| Formula | Symmetry | Case | Functional | Result |
|---|---|---|---|---|
| Cd6Se5S | P31m, no. 157 | - | Stillinger-Weber (force field) | mean atomic volume 27.2 Å3/atom |
| ordered CsCl0.2I0.8 | Immm, no. 71 | - | GGA-PBEsol | average electronic part of the relative permittivity 2.819; orientationally averaged refractive index in the long-wavelength limit 1.679 |
| Sr6S5 | C2/m, no. 12 | - | HISS | theoretical E_g 0.81 eV |
| Pt3Au2 | R-3m, no. 166 | applied [11-20]–[0001] shear of +4.5% | r²SCAN | lowest optical-branch frequency at the BZ center (negative for an imaginary mode) 24.00 1/cm |
| IrAg2In3 | P2/m, no. 10 | - | SCAN+rVV10 | formation energy per atom 0.09 eV per atom |
| TiMoPtAl5 | Pmm2, no. 25 | - | HSE | mean atomic volume 15.1 Å3/atom |
| Sc2HfNbGe2 | P-4m2, no. 115 | - | GGA-PBEsol | lowest optical-branch frequency at the BZ center (negative for an imaginary mode) 119.0 1/cm |
| KNaTeBr6 | P312, no. 149 | - | GGA-PBEsol | electron band mass 1.37 m_e |